Simulation summary

| formula | symmetry | functional | volume [Å3/atom] |
|---|---|---|---|
| intermetallic Sc2GaAl3 | R-3m | BEEF-vdW | 17.9 |
| BiSbS2O2 | Cmcm | HSE06 hybrid DFT | 18.1 |